- quartz-type germanium(IV) oxide(0001) slab, t_film = 11.5 Å: GGA-PBE mean nearest-neighbor separation 1.771 Å, separation of the film's two opposite outermost atomic planes 8.913 Å, smallest interatomic separation 1.764 Å
- KGaF4 (I-4m2), (100) surface, 7.4 Å film: GGA-PBEsol (remark: doubtful: the pseudopotential, basis or grid may have caused an error) mean nearest-neighbor separation 1.990 Å, smallest interatomic separation 1.862 Å
- delta-titanium(III) nitride(001) slab, t_film = 6.3 Å: GGA-PBEsol mean nearest-neighbor separation 2.041 Å, separation of the film's two opposite outermost atomic planes 4.342 Å, smallest interatomic separation 1.974 Å
- RuIr(11-20) slab (P-6m2, no. 187), t_film = 9.5 Å: GGA-PBEsol mean nearest-neighbor separation 2.587 Å, separation of the film's two opposite outermost atomic planes 7.877 Å, smallest interatomic separation 2.561 Å
- ordered CuIn0.5Al0.5O2(11-20) slab (R-3m, no. 166), t_film = 6.1 Å: GGA-PBEsol mean nearest-neighbor separation 1.859 Å, separation of the film's two opposite outermost atomic planes 5.003 Å, smallest interatomic separation 1.801 Å
- HfTe2 (P-3m1), sheet, 3 layers: PBE+D3(BJ) mean nearest-neighbor separation 2.873 Å, thickness between the outermost atoms 16.82 Å, average layer-to-layer distance 6.609 Å
- magnesium indium selenide (MgIn2Se4) (R-3m, no. 166), freestanding sheet, 1-layer: PBE+D3(BJ) mean nearest-neighbor separation 2.583 Å, thickness between the outermost atoms 10.20 Å, length of lattice vector a 4.067 Å
- Ga2NP(11-20) slab (P3m1, no. 156), t_film = 5.3 Å: GGA-PBE mean nearest-neighbor separation 2.024 Å, separation of the film's two opposite outermost atomic planes 4.360 Å, smallest interatomic separation 1.873 Å
- ordered As2Se0.5S2.5, freestanding sheet: GGA-PBEsol mean nearest-neighbor separation 2.280 Å, thickness between the outermost atoms 2.682 Å, length of lattice vector a 4.121 Å, b-axis lattice constant 11.56 Å, avg. distance from Se to its 2 NNs 2.458 Å, avg. distance from S to its 2 NNs 2.286 Å
- TaMnGe4 (C2/m), (100) surface, 16.5 Å film: GGA-PBEsol mean nearest-neighbor separation 2.602 Å, separation of the film's two opposite outermost atomic planes 15.12 Å, smallest interatomic separation 2.498 Å
- Sc2Al (P63/mmc), (11-20) surface, 7.3 Å film: GGA-PBE mean nearest-neighbor separation 2.906 Å, separation of the film's two opposite outermost atomic planes 5.120 Å, smallest interatomic separation 2.776 Å
- BaPtSi3 (I4mm), (100) surface, 8.8 Å film: GGA-PBEsol mean nearest-neighbor separation 2.594 Å, separation of the film's two opposite outermost atomic planes 6.936 Å, smallest interatomic separation 2.357 Å
- TlI (Cmcm), sheet, 1 layer: rev-vdW-DF2 mean nearest-neighbor separation 3.309 Å, thickness between the outermost atoms 3.476 Å, length of lattice vector a 4.928 Å
- GaAlO3, (0001) film, about 9 Å thick, with Sc for the outermost Ga: GGA-PBE mean nearest-neighbor separation 1.893 Å, thickness between the outermost atoms 7.671 Å, d_NN between a substituted site and the rest of the film 1.911 Å
- rhombohedral antimony(III) iodide, freestanding sheet, 3-layer stack: PBE+D3(BJ) mean nearest-neighbor separation 3.023 Å, thickness between the outermost atoms 17.27 Å, average layer-to-layer distance 6.851 Å
- ordered Cd0.2Zn0.8Se(100) slab (I-4m2, no. 119), t_film = 4.1 Å: GGA-PBE mean nearest-neighbor separation 2.422 Å, separation of the film's two opposite outermost atomic planes 2.600 Å, smallest interatomic separation 2.396 Å
- GaAl4As4Sb (R3m), (11-20) surface, 8.3 Å film: GGA-PBE mean nearest-neighbor separation 2.486 Å, separation of the film's two opposite outermost atomic planes 7.381 Å, smallest interatomic separation 2.447 Å
- Zr2Ti2CrN5(010) slab (Immm, no. 71), t_film = 8.7 Å: GGA-PBEsol mean nearest-neighbor separation 2.091 Å, separation of the film's two opposite outermost atomic planes 6.981 Å, smallest interatomic separation 1.993 Å
- GeTe3S (Cm, no. 8), freestanding sheet, 1-layer: rev-vdW-DF2 mean nearest-neighbor separation 2.709 Å, thickness between the outermost atoms 9.057 Å, length of lattice vector a 4.027 Å, b-axis lattice constant 12.62 Å
- MoGeSi(110) slab (I4mm, no. 107), t_film = 11.6 Å: GGA-PBE mean nearest-neighbor separation 2.580 Å, separation of the film's two opposite outermost atomic planes 9.497 Å, smallest interatomic separation 2.511 Å
- zinc-blende boron monophosphide(110) slab, t_film = 11.2 Å: GGA-PBEsol mean nearest-neighbor separation 1.929 Å, separation of the film's two opposite outermost atomic planes 9.870 Å, smallest interatomic separation 1.890 Å
- gallium mononitride (GaN), (10-10) slab, thickness ≈ 11 Å, Sc substituted for the outermost Ga: GGA-PBE mean nearest-neighbor separation 1.965 Å, thickness between the outermost atoms 9.478 Å, d_NN between a substituted site and the rest of the film 2.008 Å
- ordered Hf0.5Ti0.5Si(010) slab (P21/m, no. 11), t_film = 3.7 Å: GGA-PBEsol mean nearest-neighbor separation 2.523 Å, separation of the film's two opposite outermost atomic planes 2.124 Å, smallest interatomic separation 2.399 Å
- β-disilver telluride(010) slab (P21/c, no. 14), t_film = 6.6 Å: GGA-PBEsol mean nearest-neighbor separation 2.712 Å, separation of the film's two opposite outermost atomic planes 5.860 Å, smallest interatomic separation 2.687 Å
- ordered Mg0.25Cd0.25Zn0.5O(010) slab (Amm2, no. 38), t_film = 7.9 Å: GGA-PBEsol mean nearest-neighbor separation 1.908 Å, separation of the film's two opposite outermost atomic planes 6.928 Å, smallest interatomic separation 1.866 Å
- magnesium monoxide (MgO) (Fm-3m, no. 225), (110) surface plane, t_film = 22.5 Å: GGA-PBE mean nearest-neighbor separation 2.096 Å, separation of the film's two opposite outermost atomic planes 20.97 Å, smallest interatomic separation 2.019 Å
- ordered Mg0.2Cd0.2Hg0.6S(100) slab (Imm2, no. 44), t_film = 6.2 Å: r²SCAN mean nearest-neighbor separation 2.476 Å, separation of the film's two opposite outermost atomic planes 4.540 Å, smallest interatomic separation 2.377 Å
- TiGeSi(001) slab (C2/c, no. 15), t_film = 4.3 Å: GGA-PBEsol mean nearest-neighbor separation 2.500 Å, separation of the film's two opposite outermost atomic planes 2.401 Å, smallest interatomic separation 2.399 Å
- CrB-type calcium monosilicide(100) slab, t_film = 4.5 Å: GGA-PBEsol mean nearest-neighbor separation 2.646 Å, separation of the film's two opposite outermost atomic planes 2.814 Å, smallest interatomic separation 2.356 Å
- ScHf3(0001) slab (P63/mmc, no. 194), t_film = 5.0 Å: GGA-PBE mean nearest-neighbor separation 2.925 Å, separation of the film's two opposite outermost atomic planes 2.739 Å, smallest interatomic separation 2.890 Å
- ZrTa2Ga9(100) slab (C2/m, no. 12), t_film = 6.9 Å: GGA-PBEsol mean nearest-neighbor separation 2.609 Å, separation of the film's two opposite outermost atomic planes 5.171 Å, smallest interatomic separation 2.538 Å
- Cd2P3Cl (C2/c), (001) surface, 11.3 Å film: GGA-PBE mean nearest-neighbor separation 2.410 Å, separation of the film's two opposite outermost atomic planes 10.49 Å, smallest interatomic separation 2.158 Å